First-principles data

Task: estimate the SevenNet-l3i5 (machine-learned potential) result for orthorhombic Cu3InSe4Sr (#40).
Answer: bulk modulus 48 GPa

Task: estimate the PET-OMat-S (machine-learned potential) result for tetragonal CoHf2Pd9 (#123).
Answer: bulk modulus 164 GPa

Task: estimate the N12 result for AuRhO2 (P63/mmc).
Answer: bulk modulus 182 GPa

Q: What does GGA-PBEsol give for tetragonal CrIr2Ni9 (#123)?
A: The bulk modulus is 253 GPa.

Task: estimate the GGA-PBEsol result for orthorhombic Cd4La3Pd4 (#71).
Answer: bulk modulus 86 GPa

Task: estimate the GGA-PBEsol result for cubic MgMnRh2 (#225) (remark: not the ground state).
Answer: bulk modulus 159 GPa

Q: What does PET-OMat-S (machine-learned potential) give for tetragonal BaLaO6Ru2 (#123)?
A: The bulk modulus is 163 GPa.

Task: estimate the PET-MAD-S 1.6 (machine-learned potential) result for rhombohedral Ag3Ba4Rh (#166).
Answer: bulk modulus 33 GPa

Task: estimate the MACE-MPA-0 (machine-learned potential) result for orthorhombic CuIrNi5Pd (#71).
Answer: bulk modulus 209 GPa

Task: estimate the r²SCAN result for orthorhombic ordered Si0.5Ge0.5 (#51).
Answer: bulk modulus 85 GPa

Task: estimate the GGA-PBEsol result for ScIr2Cd (Fm-3m).
Answer: bulk modulus 188 GPa

Q: What does SevenNet-l3i5 (machine-learned potential) give for PdSn3P4 (I-42m)?
A: The bulk modulus is 59 GPa.

Q: What does PET-OMat-S (machine-learned potential) give for Y2ScInN (P4/mmm)?
A: The bulk modulus is 90 GPa.

Task: estimate the HSE result for rhombohedral N2PbZr (#166).
Answer: bulk modulus 163 GPa

Task: estimate the PET-OMat-S (machine-learned potential) result for rhombohedral Al5As4B2Bi3 (#160).
Answer: bulk modulus 58 GPa

Task: estimate the r²SCAN result for monoclinic C3Ru2Ta2 (#12) (on the lattice of Cr2Ta2C3).
Answer: bulk modulus 376 GPa